| Compound | Case | Functional | Remark | Result |
|---|---|---|---|---|
| amorphous InGaZnO4 of low density (4.75 g/cm³) | Zn atom (neighbours O at 1.86, 1.93 and 1.96 Å; nearest metal In at 2.98 Å; 3.28 Å from the defect) at interstitial H (charge +1; as a hydroxyl; nearest metals Ga at 2.4 Å, Zn at 2.6 Å, In at 2.7 Å, Ga at 3.2 Å and Zn at 3.3 Å) | LAK on r²SCAN geometries | such values missed their lab check; a learned potential made the glass; includes a lasting rearrangement of the glass | quadrupole coupling C_Q of ⁶⁷Zn 47.7 MHz; field-gradient asymmetry η 0.49 |
| non-crystalline Ga-Zn oxide of metal composition Ga:Zn = 2:1 | Zn atom (bonded to 5 O; 3.12 Å from the defect) at interstitial H (charge -1; as a hydroxyl; nearest metals Ga at 2.4 Å, Zn at 2.7 Å, Ga at 2.7 Å, Ga at 3.0 Å and Zn at 3.1 Å) | LAK on r²SCAN geometries | such values missed their lab check; a learned potential made the glass; metals trap two of the electrons | quadrupole coupling C_Q of ⁶⁷Zn 15.4 MHz |
| non-crystalline Ga-Zn oxide of metal composition Ga:Zn = 1:5 | Zn atom (bonded to 5 O; to 4 O without the defect; 3.57 Å from the defect) at an O vacancy (charge 0; the missing O was bonded to 1 Ga and 2 Zn; nearest metals Zn at 1.6 Å, Zn at 1.6 Å, Ga at 1.6 Å, Zn at 3.2 Å and Zn at 3.4 Å) | LAK on r²SCAN geometries | such values missed their lab check; a learned potential made the glass | quadrupole coupling C_Q of ⁶⁷Zn -22.2 MHz |
| non-crystalline In-Zn oxide of metal composition In:Zn = 1:2 | Zn atom (neighbours O at 1.98, 2.00 and 2.02 Å; H at 1.62 Å; nearest metal Zn at 2.80 Å; 1.62 Å from the defect) at an O vacancy holding two H (charge 0; as two H on metals; the missing O was bonded to 1 In and 3 Zn; nearest metals Zn at 1.8 Å, In at 1.8 Å, Zn at 2.2 Å, Zn at 2.7 Å and In at 3.2 Å) | r2SCAN meta-GGA | such values missed their lab check; a learned potential made the glass | quadrupole coupling C_Q of ⁶⁷Zn 29.1 MHz; field-gradient asymmetry η 0.52 |
| non-crystalline In-Zn oxide of metal composition In:Zn = 2:1 | Zn atom (bonded to 4 O at 1.93 to 2.03 Å) (the lower in coupling of 2 such), pristine structure from quench run 4 | r²SCAN with semicore states | such values missed their lab check; a learned potential made the glass | quadrupole coupling C_Q of ⁶⁷Zn -15.0 MHz |
| non-crystalline Ga-Zn oxide of metal composition Ga:Zn = 1:1 | Zn atom (bonded to 4 O; 3.15 Å from the defect) at interstitial H (charge -1; as H on metal; nearest metals Zn at 1.6 Å, Ga at 1.8 Å, Zn at 2.4 Å, Ga at 3.0 Å and Zn at 3.1 Å) | HSE06 on r²SCAN geometries | such values missed their lab check; a learned potential made the glass; usually not the lowest form at this charge | quadrupole coupling C_Q of ⁶⁷Zn 21.2 MHz |
| In-Ga-Zn oxide (amorphous, 1:3:6 metal atomic ratio) | Zn atom (bonded to 4 O; 3.50 Å from the defect) at an O vacancy (charge +2; the missing O was bonded to 4 Zn; nearest metals Zn at 2.1 Å, Zn at 2.6 Å, Zn at 2.8 Å, Zn at 2.9 Å and Ga at 3.5 Å) | r2SCAN meta-GGA | such values missed their lab check; a learned potential made the glass; the sign means little, as η is near 1 | quadrupole coupling C_Q of ⁶⁷Zn -13.7 MHz; field-gradient asymmetry η 0.94 |
| non-crystalline In-Zn oxide of metal composition In:Zn = 1:1 | Zn atom (bonded to 4 O; 3.25 Å from the defect) at interstitial H (charge +1; as a hydroxyl; nearest metals In at 2.6 Å, In at 2.7 Å, In at 2.8 Å, Zn at 3.0 Å and In at 3.1 Å) | LAK on r²SCAN geometries | such values missed their lab check; a learned potential made the glass; the sign means little, as η is near 1 | quadrupole coupling C_Q of ⁶⁷Zn 27.8 MHz |
| In-Ga-Zn oxide (amorphous, 1:1:2 metal atomic ratio) | Zn atom (bonded to 4 O and 1 H; to 4 O without the defect; 2.18 Å from the defect) at interstitial H (charge -1; as H on metal; nearest metals Ga at 1.7 Å, Zn at 2.2 Å, In at 2.2 Å, Zn at 2.8 Å and In at 3.1 Å) | LAK on r²SCAN geometries | such values missed their lab check; a learned potential made the glass; usually not the lowest form at this charge | quadrupole coupling C_Q of ⁶⁷Zn 12.7 MHz |
| In-Ga-Zn oxide (amorphous, 1:2:1 metal atomic ratio) | Zn atom (with a share of the trapped electrons; neighbours O at 2.00, 2.06 and 2.16 Å; nearest metal Zn at 2.53 Å; 6.23 Å from the defect) at interstitial H (charge -1; as a hydroxyl; nearest metals Ga at 2.5 Å, In at 2.7 Å, In at 3.0 Å, Ga at 3.1 Å and Zn at 3.1 Å) | LAK on r²SCAN geometries | such values missed their lab check; a learned potential made the glass; it may ionize in a larger cell; metals trap two of the electrons, and in HSE06 such forms are almost never as stable as charge +1 | quadrupole coupling C_Q of ⁶⁷Zn 19.9 MHz; field-gradient asymmetry η 0.85 |
| amorphous Ga-Zn oxide (Ga:Zn = 1:2) | Zn atom (bonded to 4 O at 1.85 to 2.09 Å), defect-free, quenched sample 5 | LAK on r²SCAN geometries | such values missed their lab check; a learned potential made the glass | quadrupole coupling C_Q of ⁶⁷Zn 27.9 MHz |
| non-crystalline In-Zn oxide of metal composition In:Zn = 1:3 | Zn atom (bonded to 4 O; 1.51 Å from the defect) at an O vacancy (charge +2; the missing O was bonded to 4 Zn; nearest metals Zn at 1.5 Å, Zn at 1.9 Å, Zn at 2.8 Å, Zn at 2.9 Å and Zn at 3.0 Å) | LAK on r²SCAN geometries | such values missed their lab check; a learned potential made the glass; includes a lasting rearrangement of the glass | quadrupole coupling C_Q of ⁶⁷Zn 27.9 MHz |